Computed values

| compound | system | theory | remark | result |
|---|---|---|---|---|
| gaseous WPhF5 | name: pentafluoro(phenyl)tungsten | binary-encounter-Bethe (BEB) theory on G0W0 levels//ωB97X-D3(BJ) | not checked against measurements | peak total electron-impact ionization cross section 22.8 Å²; electron energy at the peak of the ionization cross section 91 eV |
| gaseous BCl2(NiPr2) | name: dichloro(diisopropylamino)borane | binary-encounter-Bethe (BEB) theory on Hartree-Fock orbitals with an ωB97M-V threshold | this method missed its lab check | peak total electron-impact ionization cross section 24.8 Å² |
| gaseous HfEtCl3 | name: trichloro(ethyl)hafnium | binary-encounter-Bethe (BEB) theory on G0W0 levels//ωB97X-D3(BJ) | not checked against measurements | peak total electron-impact ionization cross section 20.3 Å²; electron energy at the peak of the ionization cross section 70 eV |
| gaseous SiMe2Cl | name: chlorodimethylsilicon | binary-encounter-Bethe (BEB) theory on G0W0 levels//ωB97X-D3(BJ) | this method missed its lab check | peak total electron-impact ionization cross section 13.4 Å² |
| gaseous SnCl4(PH3) | name: tetrachloro(phosphine)tin | binary-encounter-Bethe (BEB) theory on G0W0 levels//ωB97X-D3(BJ) | this method missed its lab check | peak total electron-impact ionization cross section 22.1 Å² |
| gaseous Ga(OSiH3) | name: (siloxo)gallium | binary-encounter-Bethe (BEB) theory on Hartree-Fock orbitals with an ωB97M-V threshold | this method missed its lab check | peak total electron-impact ionization cross section 8.29 Å² |
| gaseous ZrCl4(py) | name: tetrachloro(pyridine)zirconium | binary-encounter-Bethe (BEB) theory on G0W0 levels//ωB97X-D3(BJ) | not checked against measurements | peak total electron-impact ionization cross section 31.0 Å²; electron energy at the peak of the ionization cross section 71 eV |
| gaseous BBr3(SMe2) | name: tribromo(dimethyl sulfide)boron | binary-encounter-Bethe (BEB) theory on Hartree-Fock orbitals with an ωB97M-V threshold | this method missed its lab check | peak total electron-impact ionization cross section 22.5 Å² |
| gaseous GeEt3 | name: triethylgermanium | binary-encounter-Bethe (BEB) theory on G0W0 levels//ωB97X-D3(BJ) | this method missed its lab check | peak total electron-impact ionization cross section 22.8 Å² |
| gaseous Ru(NH2)3 | name: triamidoruthenium | binary-encounter-Bethe (BEB) theory on G0W0 levels//ωB97X-D3(BJ) | not checked against measurements | peak total electron-impact ionization cross section 16.5 Å²; electron energy at the peak of the ionization cross section 72 eV |
| gaseous AlMe2(OH2) | name: aquadimethylaluminium | binary-encounter-Bethe (BEB) theory on Hartree-Fock orbitals with an ωB97M-V threshold | this method missed its lab check | peak total electron-impact ionization cross section 12.4 Å² |
| gaseous NbH4 | name: niobium tetrahydride | binary-encounter-Bethe (BEB) theory on G0W0 levels//ωB97X-D3(BJ) | not checked against measurements | peak total electron-impact ionization cross section 7.63 Å²; electron energy at the peak of the ionization cross section 61 eV |
| gaseous Cr(OAc)3 | name: tris(acetato)chromium | binary-encounter-Bethe (BEB) theory on G0W0 levels//ωB97X-D3(BJ) | not checked against measurements | peak total electron-impact ionization cross section 26.8 Å²; electron energy at the peak of the ionization cross section 90 eV |
| gaseous WEtCl5 | name: pentachloro(ethyl)tungsten | binary-encounter-Bethe (BEB) theory on G0W0 levels//ωB97X-D3(BJ) | not checked against measurements | peak total electron-impact ionization cross section 28.5 Å²; electron energy at the peak of the ionization cross section 68 eV |
| gaseous BCl2(NH3) | name: amminedichloroboron | binary-encounter-Bethe (BEB) theory on G0W0 levels//ωB97X-D3(BJ) | this method missed its lab check | peak total electron-impact ionization cross section 12.9 Å² |
| gaseous ZnHCl | name: chlorohydridozinc | binary-encounter-Bethe (BEB) theory on Hartree-Fock orbitals with an ωB97M-V threshold | this method missed its lab check | peak total electron-impact ionization cross section 6.54 Å² |
| gaseous SiCl2(SH) | name: dichloro(sulfanyl)silicon | binary-encounter-Bethe (BEB) theory on G0W0 levels//ωB97X-D3(BJ) | this method missed its lab check | peak total electron-impact ionization cross section 14.1 Å² |
| gaseous Al(Me-amd) | name: (N,N'-dimethylacetamidinato)aluminium | binary-encounter-Bethe (BEB) theory on G0W0 levels//ωB97X-D3(BJ) | this method missed its lab check | peak total electron-impact ionization cross section 19.4 Å² |
| gaseous CFI2 | name: fluorodiiodomethyl radical | binary-encounter-Bethe (BEB) theory on Hartree-Fock orbitals with an ωB97M-V threshold | this method missed its lab check | peak total electron-impact ionization cross section 12.3 Å² |
| gaseous Sn(SH)4 | name: tetrakis(sulfanyl)tin | binary-encounter-Bethe (BEB) theory on Hartree-Fock orbitals with an ωB97M-V threshold | this method missed its lab check | peak total electron-impact ionization cross section 18.8 Å² |
| gaseous PtS | name: platinum monosulfide | binary-encounter-Bethe (BEB) theory on G0W0 levels//ωB97X-D3(BJ) | not checked against measurements | peak total electron-impact ionization cross section 11.3 Å²; electron energy at the peak of the ionization cross section 66 eV |
| gaseous BH2(NCO) | name: (isocyanato)borane | binary-encounter-Bethe (BEB) theory on Hartree-Fock orbitals with an ωB97M-V threshold | this method missed its lab check | peak total electron-impact ionization cross section 6.42 Å² |
| gaseous WO2F | name: fluorodioxotungsten | binary-encounter-Bethe (BEB) theory on G0W0 levels//ωB97X-D3(BJ) | not checked against measurements | peak total electron-impact ionization cross section 8.56 Å²; electron energy at the peak of the ionization cross section 96 eV |
| gaseous GeMe3Br | name: bromotrimethylgermane | binary-encounter-Bethe (BEB) theory on Hartree-Fock orbitals with an ωB97M-V threshold | this method missed its lab check | peak total electron-impact ionization cross section 16.3 Å² |